Calculations on the (0001) surface of Li3Sn4Se8 in R-3m, No. 166 with r²SCAN+rVV10 yield a workfunction of 3.6 eV.
Calculations on the (010) surface of double perovskite Sr2CaReO6 with r2SCAN yield a workfunction of 3.2 eV.
Calculations on the (211) surface of Zr5Ni4Al in P4/m (no spin) with r2SCAN yield a workfunction of 3.9 eV.
Calculations on the (001) surface of Ba3Ag3Cd8 in Immm, No. 71 with r2SCAN yield a workfunction of 2.7 eV.
Calculations on the (10-17) surface of Sc2Fe3Al in R-3m with r2SCAN yield a workfunction of 3.6 eV.
With r2SCAN, we obtain for the (001) surface of ZrTi2Sb in P42/mmc, No. 131 a workfunction of 3.3 eV.
Calculations on the (001) surface of CaTi2Rh3 in P4/mmm with r2SCAN yield a workfunction of 2.1 eV.
With r2SCAN, we obtain for the (421) surface of Mn6RuRh in P4/mmm, No. 123 a workfunction of 4.1 eV.